## AgAl2 (space group P3m1)
r2SCAN results
interband ε_2 at 0.5 eV: 211
interband ε_2 at 0.75 eV: 119
interband ε_2 at 1 eV: 80
interband ε_2 at 1.25 eV: 50
interband ε_2 at 1.5 eV: 35
interband ε_2 at 2 eV: 23